DFT results

RPBE on rescaled r2SCAN geometries predicts that brittle cleavage parallel to the (100) crystallographic plane of Rh2Si (space group No. 62) (Co2Si-type cell with c > a > b, cleaved at a 0.72 Å layer spacing, leaving Rh atoms topmost on each face) (remark: not checked against measurements) has a work of cleavage into two relaxed (1×1) surfaces of 3.73 J/m2, an ideal work of separation W_sep to create two unrelaxed surfaces of 4.13 J/m2 and a maximum traction under rigid separation (estimated at the r2SCAN peak-traction opening) of 26.4 GPa.
r²SCAN gives cleavage on the (001) plane of ZrAl3 (space group I4/mmm) (D023 structure, cut between atomic planes 2.14 Å apart, with 1 Al per cell outermost on one side and 2 Al per cell on the other) (remark: not checked against measurements; r2SCAN probably overstates the clean faces' magnetism) a work of cleavage into two relaxed (1×1) surfaces of 3.39 J/m2, an ideal work of separation W_sep to create two unrelaxed surfaces of 3.46 J/m2, a maximum traction under rigid separation of 21.2 GPa, a separation δ at maximum traction of 0.67 angstrom and an unrelaxed cleavage energy per broken bond of 0.43 eV.
r²SCAN gives brittle cleavage parallel to the (111) crystallographic plane of strontium oxide (SrO) (space group No. 225) (stepped cleavage, 7.30 × 7.30 Å surface cell, γ = 60°) (remark: not checked against measurements; may depend on the slab's thickness) a Griffith work of fracture after relaxation (both fracture surfaces together, lowest-energy structure identified by r2SCAN) of 2.65 J/m2.
r2SCAN+rVV10 on r2SCAN geometries predicts that decohesion at a (100) layer of interstitial hydrogen atoms in iridium (Ir) (space group No. 225) (H areal density 13.54 nm⁻², i.e. 1 per 2D primitive cell, uncharged cell, interlayer spacing 1.92 Å at the cut) (remark: not checked against measurements) has a relaxed work of separation W_sep (both surfaces combined) of 3.08 J/m2.
r²SCAN predicts that cleavage fracture on a (0001) plane decorated with Te_Ru substitutional defects in ruthenium (Ru) (space group No. 194) (Te coverage 3.95 atoms nm⁻² or 1 per 4 primitive 1×1 cells, no net cell charge, cleavage through a 2.13 Å interlayer gap) (remark: not checked against measurements) has a relaxed work of separation W_sep (both surfaces combined) of 3.85 J/m2.